| formula | space group | system | method | remark | result |
|---|---|---|---|---|---|
| Zr2ZnAl | P4/mmm | - | PBEsol | - | bulk modulus B 111 GPa |
| KCsTe | P4/nmm | - | PBEsol | - | electron effective mass 0.25 m_e |
| Zn3In2Ca | P4/mmm | - | r2SCAN+SOC | - | volume 21 Å3/atom |
| Al3PAsSb | P3m1 | - | PBEsol | without LO-TO splitting | highest phonon wavenumber at q = 0 (without LO–TO splitting) 435 cm⁻¹ |
| NbS2 | R-3m | -1.5% biaxial strain parallel to (0001) | GFN1-xTB (tight binding) | - | lowest optical phonon frequency at Γ (imaginary shown as negative) 170.9 cm⁻¹ |
| Pt2Ru4MoTa | I4/mmm | - | r²SCAN | - | theoretical Eg 0.0 eV |
| Zn2PdMo | P4/mmm | - | r²SCAN | - | electronic density of states near the Fermi level (within about 0.2 eV) 0.464 states/eV per atom; average band velocity magnitude at EF 5.801 10⁵ m/s; unscreened plasma energy averaged over polarisation directions 6.029 eV; ħω_p,ab 6.210 eV; free-carrier plasma energy in the c direction 5.651 eV; bulk resistivity × MFP, directional mean 9.228 10⁻¹⁶ Ω m² |
| ZrMoN | P4/nmm | +1% uniaxial strain along [110], other dimensions held | HSE06 | - | theoretical Eg 0.0 eV |